Calculated properties

compound; symmetry; system; method; remark; result
amorphous In-Ga-Zn oxide (In:Ga:Zn = 4:2:3); -; "O atom (neighbours Zn at 2.02 Å (which has 4 O), Zn at 2.05 Å (4 O), Zn at 2.11 Å (4 O), In at 2.13 Å (5 O); 2.62 Å from the defect) at an O vacancy (charge 0; the missing O was bonded to 2 In, 1 Ga and 1 Zn; nearest metals In at 1.7 Å, Zn at 1.9 Å, In at 2.5 Å, Ga at 2.6 Å and Zn at 3.5 Å)"; LAK ΔSCF on r²SCAN geometries; "not checked against measurements; a learned potential made the glass; it may ionize in a larger cell"; core-electron binding energy shift ΔCEBE of O 1s from the O mean in the defect-free film -0.54 eV
gas-phase dissociative ionization e⁻ + HfCl2(NEt2) → HfCl(NEt2) + Cl⁺ + 2 e⁻; -; -; B2GP-PLYP-D3(BJ)//ωB97X-D3(BJ); "not checked against measurements; the spin-orbit correction may lower a closed shell slightly too much"; thermochemical onset at 0 K 18.08 eV
a-SiN:H with 20 at.% H (Si44N62H26 model); -; one N2 molecule; transition-state theory on r²SCAN on r²SCAN+rVV10 geometries; "not checked against measurements; the glass is a bond-switching model; for the intact gas, which may also react with the glass; uncertain by an order of magnitude or more; a real film may be far more permeable"; "log₁₀[P/(mol m⁻¹ s⁻¹ Pa⁻¹)] for the dilute gas at 25 °C, 5-cell median -70.9; log₁₀[P/(mol m⁻¹ s⁻¹ Pa⁻¹)] for the dilute gas at 200 °C, 5-cell median -50.5; log₁₀[P/(mol m⁻¹ s⁻¹ Pa⁻¹)] for the dilute gas at 400 °C, 5-cell median -40.1"
α-cristobalite SiO2(101) with a single-silanol density of 4.9 × 10^14 cm⁻²; -; etch step (*O)3SiF + HF(g) → (*O)2SiF2 + *OH (HF breaking the Si-O back bond), 1.63 nm² supercell; transition-state theory on RPBE//r²SCAN+rVV10; r2SCAN+rVV10 missed its lab check on barriers; "log10 of the rate per empty site in s⁻¹ for gas-phase reactant at 1 Torr crossing the barrier at 25 °C -17.9; log10 of the rate per empty site in s⁻¹ for gas-phase reactant at 1 Torr crossing the barrier at 250 °C -9.2; log10 of the rate per empty site in s⁻¹ for gas-phase reactant at 1 Torr crossing the barrier at 600 °C -4.4; log10 of the surface reaction rate constant in s⁻¹ at 25 °C, from the adsorbed state -13.4; log10 of the surface reaction rate constant in s⁻¹ at 250 °C, from the adsorbed state -2.4; log10 of the surface reaction rate constant in s⁻¹ at 600 °C, from the adsorbed state 3.4"
low-density a-InGaZnO4 (ρ = 4.75 g/cm³); -; "Ga atom (bonded to 4 O; 2.70 Å from the defect) at interstitial H (charge -1; as a hydroxyl; nearest metals Ga at 2.3 Å, Zn at 2.5 Å, Ga at 2.7 Å, Ga at 2.8 Å and Zn at 3.0 Å)"; r2SCAN meta-GGA; "such values missed their lab check; a learned potential made the glass; it may ionize in a larger cell; metals trap two of the electrons, and in HSE06 such forms are almost never as stable as charge +1; includes a lasting rearrangement of the glass"; "⁷¹Ga quadrupolar coupling constant C_Q 18.5 MHz; EFG asymmetry parameter η 0.82"
aqueous-phase hydrolysis of the Sn-O linkage by H3O⁺ in the Sn(OH)3-OSn(OH)3 cluster representing SnO2; -; 2 additional explicit water molecules, 1 M etchant, hydrolysis; PBE0-D3(BJ)/SMD//B3LYP-D4; "this method missed its lab check; includes the metal's uptake of water; the metal may hold too few waters; forms with a further bridge, which can be much lower, were left out"; "Gibbs free energy of association of the separated reactants into the reactant complex at 25 °C -67.5 kJ/mol; ΔG‡ (Sn–O cleavage, 25 °C, vs. separated reactants) -16.9 kJ/mol; Gibbs free energy of the product complex relative to the separated reactants at 25 °C -30.6 kJ/mol"
cubic Be1 Te1; F-43m; extrinsic (extra-plane) stacking fault on (111); LDA on r²SCAN geometries; not checked against measurements; fault energy per unit area 11.0 mJ/m²
gaseous ScHEt2⁺; -; doublet, cation of: diethylhydridoscandium; ωB97X-D3(BJ); -; "Sc partial atomic charge (Hirshfeld) 0.68 e; Hirshfeld charge of the monatomic H ligand on the Sc center -0.19 e; least positive Hirshfeld charge on one ethyl ligand 0.07 e; most positive Hirshfeld charge on one ethyl ligand 0.44 e; Hirshfeld atomic spin population of scandium 0.14; Hirshfeld N_α − N_β for the terminal H on the central Sc 0.01"